Computed values

According to hybrid DFT (HSE06), cubic TiBaO$_3$ has a calculated smallest direct gap of 3.160 eV. Experiment gives TiBaO3 (Pm-3m) a band gap of 3.41 eV (thermal gap from high-temperature equilibrium conductivity (above 600 C), conductivity minimum vs PO2).
According to HSE06@PBE, Ga$_3$InO$_6$ (Cm, #8) (under biaxial strain of -2.4% in the (100) plane) has a calculated band-gap energy of 3.28 eV. Experimentally, (In0.25Ga0.75)2O3 (alloy) has a band gap of 4.55 eV (PLD film).
At the DFT (PBEsol) level, FeMoB (P$\bar{6}$2m, #189) (keeping the NbFeB lattice) (remark: doubtful) shows a magnetization M of 0.41 μB per atom.
According to MACE-MPA-0 (machine-learned potential), Nb6CN2 (P-31m) (P-31m order with 33% unlike pairs) has a bulk modulus of 252 GPa.
According to MACE-MPA-0 (machine-learned potential), PbGe$_2$Se$_3$ (P$\bar{3}$m1, #164) has a volume per atom of 25.0 Å^3/atom.
At the HSE06@PBE level, zinc-blende AgBr shows a calculated band-gap energy of 2.41 eV. Experiment gives AgBr (phase not stated) a band gap of 2.7 eV (50 K).
According to DFT (PBE), Nb$_3$HfSi$_3$Ge (Pm, #6) has a calculated band-gap energy of 0.00 eV.
According to DFT-LDA, V$_3$TaO$_8$ (Amm2, #38) (remark: doubtful: it includes the strain energy of another functional's geometry) has a formation enthalpy of -2.66 eV per atom.
At the hybrid DFT (HSE06) level, an ultrathin sheet of C (in-plane ε$_{xx}$ = ε$_{yy}$ = -1.2%) shows a calculated band-gap energy of 0.00 eV.
At the DFT (PBEsol) level, an ultrathin sheet of HfSe$_3$ (keeping the HfTe$_3$ lattice) shows an E$_{vac}$ − E$_{CBM}$ of 4.61 eV.
At the PET-OMAD-S (machine-learned potential) level, AlB$_5$Sb$_6$ (Pm, #6) (remark: doubtful: it includes the strain energy of another functional's geometry) shows a formation enthalpy of 0.40 eV per atom.
At the MACE-MPA-0 (machine-learned potential) level, TaTiBa$_2$O$_6$ (P4/mmm, #123) (under biaxial strain of +2.4% in the (100) plane) shows a volume per atom of 14.3 Å^3/atom.